The band of the bend of OH bonded to Hf and Si (mixed with the Si-O stretch of OH bonded to Si; bend of OH bonded to Si; the higher in wavenumber of 2 such; 2 modes per cell) at the reacting site before the step Hf-O-H* + SiH(NMe2)3 → Hf-O-SiH(NMe2)2* + HNMe2 (earlier: HfCl4 binds at O-H and loses Cl as HCl, then H2O replaces the grafted group's Cl with OH, releasing HCl (three times)) on hydroxylated (101) face of α-cristobalite SiO2 with 4.9 OH nm⁻² present as single silanols (A_cell = 1.6 nm²) was studied in r2SCAN+rVV10 (remark: such values missed their lab check in r2SCAN+rVV10), where its mean harmonic wavenumber weighted by IR intensity equals 1004 cm-1.